Calculated properties

Task: estimate the vdW-DF-cx result for CaIrGaAl [R3m] (remark: doubtful: it includes the strain energy of another functional's geometry).
Answer: formation energy from the elements -0.56 eV per atom

Task: estimate the PET-OMat-S (machine-learned potential) result for Co2Ni2Cu [P-3m1].
Answer: formation energy from the elements 0.00 eV per atom

Q: What does vdW-DF-cx give for titanium trisulfide [Cmcm] (remark: doubtful: it includes the strain energy of another functional's geometry)?
A: The formation energy from the elements is -1.19 eV per atom.

Q: What does HSE give for YNbSn [P4/nmm]?
A: The theoretical E_gap is 0.00 eV.

Task: estimate the r2SCAN+rVV10 result for As at the Se position in Mg3HgSe4 [P-43m] (sublattice concentration 1/16) (remark: doubtful: it includes the strain energy of another functional's geometry).
Answer: energy of substitution 2.83 eV

Task: estimate the vdW-DF result for a neutral Ag vacancy (next to 8 Ag and 4 Au) in Au2Ag7InSn2 [Amm2] (simulation box of 36 atoms) (remark: doubtful).
Answer: average DOS within approximately ±0.4 eV of the Fermi level 0.291 states/eV per atom

Q: What does PET-OMat-S (machine-learned potential) give for Cd at the In position (site 4 of 4) in In2BAs3 [P3m1] (sublattice concentration 1/16)?
A: The energy of substitution is 0.40 eV.

Task: estimate the GGA-PBEsol result for a neutral Pd antisite on the Pt site (site 1 of 4) in Pt9Pd2Au [P4/mmm] (simulation box of 24 atoms).
Answer: average DOS within approximately ±0.4 eV of the Fermi level 1.470 states/eV per atom

Q: What does r²SCAN give for tetragonal Heusler MnRh2Sb?
A: The total magnetic moment per atom is 1.12 μB per atom.

Task: estimate the OFR2 result for V4Cr5 [I4/mmm].
Answer: theoretical E_gap 0.00 eV

Task: estimate the r2SCAN+D3(BJ)-ATM result for the (11-20) surface plane of Sr2YSbO6 [R-3] (thickness t = 5.9 Å).
Answer: E_surf 1.39 J/m²

Q: What does GGA-PBEsol give for a slab cut parallel to the (001) plane of MgY2Se3 (film thickness ~9 Å, plane indexed on the ordered lattice, Sc replacing the outermost Y atoms)?
A: The nearest-neighbor distance averaged over all atoms is 2.673 angstrom, the geometric thickness (center to center of the outermost atoms) is 5.573 angstrom and the nearest-neighbor distance between a substituted site and the rest of the film is 2.559 angstrom.

Task: estimate the GGA-PBEsol result for the (100) surface of Hg3SSe2 [Cmc21] (12.8 Å film).
Answer: electron affinity 4.93 eV

Q: What does r²SCAN give for a neutral Al self-interstitial in YSc2AlC [P4/mmm] (simulation box of 30 atoms)?
A: The greatest distance moved by any host atom is 1.147 angstrom.

Q: What does r²SCAN give for the (100) surface plane of Pd6ZnSi [I4/mmm] (thickness t = 8.1 Å)?
A: The work function is 4.85 eV.

Q: What does vdW-DF3-opt1 give for a neutral Ga antisite on the Sn site in CuGaSnSe4 [I-4] (35-site supercell, all Δμ = 0 relative to the elemental phases) (remark: doubtful: it includes the strain energy of another functional's geometry)?
A: The energy of formation is -0.18 eV.